When P-3m1 Ag2F(10-10) on P42/mnm SnO2(101), fit 3 is calculated with r2SCAN+rVV10 with HSE06 band edges (remark: this method failed a lab check: a barrier's change between two metals on one substrate), the ΦBn is 0.0745 eV and the ΦBp is 2.78 eV. When the Tl/CdSe(10-10) interface is calculated with r2SCAN with HSE06 band edges (remark: this method failed a lab check: a barrier's change between two contacts on one III–V crystal; this method failed a lab check: a barrier's change between two nitrides or other such compounds on Si or Ge), the ΦBn is 0.122 eV and the ΦBp is 1.29 eV. We ran r2SCAN+rVV10 with HSE06 band edges on In2Se3-oct on GaSe (remark: this method failed a lab check: barrier for holes) and found that its VBO (bottom layer − the top layer) is 0.440 eV. When a film of LiF(100) on ZnCN2(100) is calculated with r2SCAN+rVV10 with HSE06 band edges, the VBO (film − the substrate) is -3.78 eV and the CBO (film − the substrate) is 3.14 eV. When ZrB12(100) with a Ru7B3(10-10) overlayer is calculated with r2SCAN+rVV10, the work of separation W_sep is 4.43 J/m^2, the closest atomic contact across the interface is 1.88 Å and the junction contact potential is 0.962 eV. When the (3 1 0) SiO2 surface (Pn-3m, no. 224) is calculated with r2SCAN, the valence band maximum below the vacuum level is 8.34 eV. As measured, SiO2 (amorphous) has an ionisation energy of 9.4 eV. When a film of ScAl3(110) on LiO(10-10) is calculated with r2SCAN+rVV10 with HSE06 band edges (remark: this method failed a lab check: a barrier's change between two metals on one substrate), the ΦBn is 0.788 eV and the ΦBp is 3.57 eV. When tetragonal PbTiO3(100) with a Rb2S3(110) overlayer is calculated with r2SCAN+rVV10, the work of separation W_sep is 0.503 J/m^2, the closest atomic contact across the interface is 2.54 Å and the potential step due to the interface dipole is -1.06 eV. When Pt(111)/wolframite-structured MgWO4(010) is calculated with r2SCAN+rVV10, the interfacial distance is 2.32 Å. When P42/mnm IrO2(110) on Fm-3m NaF(100) is calculated with r2SCAN+rVV10, the closest atomic contact across the interface is 2.09 Å and the potential step due to the interface dipole is 3.03 eV. When I41/amd Sn(110) on P-3m1 MgI2(0001) is calculated with r2SCAN+rVV10 with HSE06 band edges (remark: this method failed a lab check: a barrier's change between two metals on one substrate), the ΦBn is 1.76 eV and the ΦBp is 2.38 eV. When trigonal La2O3(0001) with a CaF2(111) overlayer is calculated with r2SCAN+rVV10, the work of separation W_sep is 1.46 J/m^2, the closest atomic contact across the interface is 2.43 Å and the potential step due to the interface dipole is 0.601 eV. We ran r2SCAN+rVV10 on Fm-3m PbF2(111) on P21/m ZrSe3(001) and found that its work of separation W_sep is 0.310 J/m^2, its closest atomic contact across the interface is 3.27 Å and its potential step due to the interface dipole is 0.138 eV. We ran r2SCAN+rVV10 on Fm-3m ZrO2(110) on Fd-3m MgSc2S4(110) and found that its work of separation W_sep is 1.74 J/m^2, its closest atomic contact across the interface is 1.97 Å and its potential step due to the interface dipole is -1.04 eV. When PbGe2O6 (P-31m, no. 162) is calculated with HSE06 with spin-orbit coupling where it matters, the electron effective mass m* is 0.18 m₀. When PdHg(101) with an Au(111) overlayer, fit 3 is calculated with r2SCAN+rVV10, the work of separation W_sep is 2.33 J/m^2, the closest atomic contact across the interface is 2.87 Å and the junction contact potential is 0.526 eV. When CsRb2LuNb2O8 (P-3m1, no. 164) is calculated with DD-r2SCANH with spin-orbit coupling, the calculated band gap is 7.74 eV. We ran r2SCAN+rVV10 with HSE06 band edges on a film of Tc(10-11) on CdF2(110) (remark: this method failed a lab check: a barrier's change between two metals on one substrate) and found that its ΦBn is 0.287 eV and its ΦBp is 4.94 eV. When Cu2CdSiS4(110) with an AlN(10-10) overlayer is calculated with r2SCAN+rVV10, the work of separation W_sep is 0.912 J/m^2, the closest atomic contact across the interface is 1.97 Å and the potential step due to the interface dipole is -0.690 eV. When CaCl2(010) with a LiF(100) overlayer is calculated with r2SCAN+rVV10, the work of separation W_sep is 0.175 J/m^2, the closest atomic contact across the interface is 2.36 Å and the potential step due to the interface dipole is -1.99 eV. When InGaTeO6 (P321, no. 150) is calculated with G0W0 from r2SCAN, before the exciton, the one-shot GW bandgap before subtracting the exciton binding energy is 3.70 eV. We ran r2SCAN+rVV10 with HSE06 band edges on Pnma CoB(001) on Imma Zn2SnO4(011) [spinel (111)], fit 2 (remark: this method failed a lab check: a barrier's change between two metals on one substrate) and found that its ΦBn is 0.259 eV and its ΦBp is 2.56 eV. When a film of NaCl(110) on Pb2O3(100) is calculated with r2SCAN+rVV10 with HSE06 band edges, the VBO (film − the substrate) is -1.64 eV and the CBO (film − the substrate) is 3.06 eV. When a film of BeO(10-10) on CsF(100) is calculated with r2SCAN+rVV10 with HSE06 band edges, the VBO (film − the substrate) is 1.23 eV and the CBO (film − the substrate) is 3.47 eV. We ran r2SCAN+rVV10 on PbBr2(001) with a SrF2(111) overlayer and found that its work of separation W_sep is 0.239 J/m^2, its closest atomic contact across the interface is 2.37 Å and its potential step due to the interface dipole is -0.292 eV. When Zn3P2(100) with a rhombohedral BaTiO3(11-20) overlayer is calculated with r2SCAN+rVV10, the work of separation W_sep is 1.12 J/m^2, the closest atomic contact across the interface is 1.96 Å and the potential step due to the interface dipole is -1.51 eV. When Fd-3m ZnGa2O4(100) on Fd-3m Si(100) is calculated with r2SCAN+rVV10 with HSE06 band edges, the VBO (film − the substrate) is -3.35 eV and the CBO (film − the substrate) is -0.0455 eV. When TiTa2C (P4/nmm, no. 129) is calculated with PBEsol, the bulk modulus B is 215 GPa. We ran r2SCAN+rVV10 on MgO(100) with a SrO(100) overlayer and found that its work of separation W_sep is 0.521 J/m^2, its closest atomic contact across the interface is 2.21 Å and its potential step due to the interface dipole is -0.793 eV. When In0.5625Al0.0625Ga0.375As/In0.3125Al0.6875As0.4375P0.5625 (substrate: InP(001)) is calculated with HSE06 + spin-orbit coupling, the CBO (second layer − the first layer) is 0.620 eV, the VBO (first layer − the second layer) is 0.376 eV, the calculated band gap Eg of the first layer is 0.691 eV and the calculated band gap Eg of the second layer is 1.69 eV. When In0.5625Al0.1875Ga0.25As/AlAs1−xSbx (x = 0.5) (substrate: InP(001)) is calculated with HSE06 + spin-orbit coupling, the CBO (second layer − the first layer) is 0.757 eV, the VBO (first layer − the second layer) is -0.0722 eV, the calculated band gap Eg of the first layer is 0.882 eV and the calculated band gap Eg of the second layer is 1.57 eV. When a film of TiGe2(001) on CaSe(100) is calculated with r2SCAN+rVV10 with HSE06 band edges (remark: this method failed a lab check: a barrier's change between two metals on one substrate), the ΦBn is 1.02 eV and the ΦBp is 1.83 eV.